PBEsol run on Co (P63/mmc), (0001)[1-100] shear superimposed on a constant hydrostatic tensile stress of 2 GPa, other stress components relaxed, stress and strain relative to the hydrostatic state finished: bond length d of the most stretched Co–Co pair at a shear strain of 0% = 2.447 Å, bond length d of the most stretched Co–Co pair at a shear strain of 1.4% = 2.463 Å, bond length d of the most stretched Co–Co pair at a shear strain of 3.5% = 2.493 Å, bond length d of the most stretched Co–Co pair at a shear strain of 7% = 2.560 Å, bond length d of the most stretched Co–Co pair at a shear strain of 8.8% = 2.609 Å, bond length d of the most stretched Co–Co pair at a shear strain of 9.3% = 2.627 Å